Simulation summary

According to HSE06, Ni substituting for Ag (5-fold site) in Sr2PdAg3Sb4 in P-4m2 (6.67% Ni) has a DOS near EF (about ±0.4 eV) of 0.328 states/eV per atom.